Q: What does ωB97X-D3(BJ) give for the gas-phase protolysis TaH3Cp2 + CH3C(O)OH → TaH3(CH3C(O)O)Cp + CpH?
A: The Ta-O distance (new bond in the first product) is 2.15 Å, the Ta-O Mayer bond order (new bond in the first product) is 1.00, the Hirshfeld charge on the Ta in the first product is 0.41 e, the H-C distance (new bond in the second product) is 1.11 Å and the H-C Mayer bond order (new bond in the second product) is 0.92.

Q: What does B3LYP-D4/C-PCM give for the first transition state in the aqueous cleavage of the Ta-O bond of TaO(OH)2-OTaO(OH)2 (a cluster model of Ta2O5) by oxalic acid (3 further explicit waters, etchant at 1 mol/L, a path on which the metal first binds the new group; at this point: Ta-O forms)?
A: The Ta-O distance (bond to the leaving group) is 1.915 Å, the magnitude of the imaginary frequency is 66 cm-1, the Ta-O distance (forming bond) is 3.017 Å and the angle between the forming bond and the bond to the leaving group is 75 degrees.